Simulation summary

LiCd$_{8}$Be$_{6}$AlTe$_{16}$ (P$\bar{4}$) was studied in r2SCAN+rVV10, where its magnetization M equals 0.0 Bohr magnetons per atom.
Within r2SCAN, AuSbTe (P2$_{1}$3) is found to have a magnetization M of 0.0 Bohr magnetons per atom.
Within r2SCAN, Zr2N2Po (P21/m) is found to have a magnetization M of 0.0 Bohr magnetons per atom.
Within r2SCAN, MnBe$_{2}$P$_{2}$ (Pnnm) is found to have a magnetization M of 0.0 Bohr magnetons per atom.
Hf$_{3}$Si$_{2}$ (P4/mbm) was studied in r2SCAN, where its magnetization M equals 0.0 Bohr magnetons per atom.
Within r2SCAN+rVV10, Er$_{10}$ZrCoNi$_{7}$Bi$_{11}$ (P1) (remark: 4f moments left out) is found to have a magnetization M of 0.0 Bohr magnetons per atom.
Co3O4 (Fd-3m) was studied in r2SCAN, where its magnetization M equals 0.0 Bohr magnetons per atom.
Y6Fe13Sn (I4/mcm) was studied in r2SCAN (remark: the magnetic order is undecided), where its magnetization M equals 0.0 Bohr magnetons per atom.